Calculated properties

With r²SCAN, we obtain for BaAuIn2Sn in Imm2 a reflectance (450 nm) of 57 %, a reflectance (550 nm) of 54 %, a reflectance (633 nm) of 57 % and a reflectance (650 nm) of 58 %. Calculations on K4OsO6 in R-3c with HSE yield a calculated least direct gap of 2.81 eV, a calculated band gap with spin-orbit coupling of 2.62 eV and a calculated least direct gap with spin-orbit coupling of 2.66 eV. With r²SCAN, we obtain for Au<sub>2</sub>BiSn in Pm an interband ε2 (3 eV) of 11 and an interband ε2 (5 eV) of 4.8. Calculations on Ba<sub>2</sub>HfS<sub>6</sub>Zr in Fm-3m with r2SCAN+rVV10 yield a bulk over shear modulus of 1.77, a longitudinal sound speed of 5.41 km/s, a transverse sound speed of 3.07 km/s, a mean sound speed of 3.41 km/s, a Debye temperature of 348 K and a minimum lattice thermal conductivity of 0.75 W/(m K).